Computed values

formula, space group, theory, result
KZnSb, P63/mmc, r²SCAN+rVV10, cooling rate of a hot electron by polar phonons 0.223 eV/ps; time between a hot electron's emissions of polar phonons 50.8 fs; mass of a hot electron 0.111 mₑ; cooling rate of a hot hole by polar phonons 0.420 eV/ps; time between a hot hole's emissions of polar phonons 26.5 fs; mass of a hot hole 0.393 mₑ
zinc-blende ZnSe, F-43m, r²SCAN+rVV10, cooling rate of a hot electron by polar phonons 0.678 eV/ps; time between a hot electron's emissions of polar phonons 31.9 fs; mass of a hot electron 0.143 mₑ; cooling rate of a hot hole by polar phonons 1.459 eV/ps; time between a hot hole's emissions of polar phonons 14.8 fs; mass of a hot hole 0.723 mₑ
antifluorite dirubidium selenide, -, r²SCAN+rVV10, cooling rate of a hot electron by polar phonons 1.115 eV/ps; time between a hot electron's emissions of polar phonons 7.6 fs; mass of a hot electron 0.344 mₑ; difference 1/ε∞ − 1/ε0 behind the cooling 0.1399